First-principles data

Formula	Symmetry	Method	E_f [eV per atom]	experiment
HfZnIn2	P4/mmm, no. 123	r²SCAN	-0.2	-
NiCu2Au8	C2/m, no. 12	r²SCAN	0.0	-
Pu2BrF4	R-3m, no. 166	r²SCAN	-3.6	-
C18H32CuN2O8P2	P-1, no. 2	r²SCAN+rVV10	-0.5	-
C25H20Cl4O8S4Si	I-4	r²SCAN+rVV10	-0.2	-
Li2Cu2IrO6	C2/m, no. 12	r²SCAN	-1.1	-
SrPd7Bi2P2	C2/m, no. 12	r²SCAN	-0.5	-
CsNiPuS3	Cmcm, no. 63	r²SCAN+rVV10	-1.5	-
ScAgAl	P6_3/mmc, no. 194	r²SCAN	-0.4	-
CsRbAg2HfSe4	P2, no. 3	r²SCAN+rVV10	-1.1	-
Sc6ZnP2	P-62m, no. 189	r²SCAN	-0.8	-
ScNbRh2	P4/mmm, no. 123	r²SCAN	-0.7	-
K2Np3O8(SeO3)2	P-1	r²SCAN	-2.3	-
SrAu2ZnSn	I-4m2, no. 119	r²SCAN	-0.6	-
marcasite-type cobalt diantimonide	-	r²SCAN	-0.1	CoSb2 (P21/c): formation enthalpy = -13 kcal/mol, or -0.188 eV/atom (single crystal, 298 K)
Ba2Mg4In3Al	P-4m2, no. 115	r²SCAN	-0.3	-
Hf3S4	Cmmm	r²SCAN	-1.6	-
C8H15FN6O4S	P-1, no. 2	r²SCAN+rVV10	-0.5	-
Rb4SnO4	P-1, no. 2	r²SCAN	-1.6	-
CuCoAlO4	P4_122, no. 91	r²SCAN+U	-1.9	-
MnAm2O2Se2	P-4m2, no. 115	r²SCAN	-2.3	-
C8H8N8O7	P-1	r²SCAN+rVV10	-0.1	-
YMg2Ga2	I4/mmm	r²SCAN	-0.4	-
CsKSiTe2Se	C2/m, no. 12	r²SCAN+rVV10	-0.9	-